Simulation summary

Crystal & Space group & Case & Theory & Remark & Result \\
\hline
Al1 Cl12 K4 Ta1 & R-3m & +0.8% biaxial strain in the (10-10) plane & AM05 & doubtful & electron band mass 1.66 m_0 \\
Ce1 Ge2 Pd2 & I4/mmm & at 8 GPa & DFT (LDA) & - & atomic volume 16.9 Å^3/atom \\
Bi1 S4 Sb1 Sn1 & - & two-dimensional crystal & DFT-PBE & - & calculated band gap 0.69 eV \\
Pd4 Si3 V2 & Amm2 & - & r2SCAN+rVV10 & doubtful: it includes the strain energy of another functional's geometry & formation energy -0.43 eV per atom \\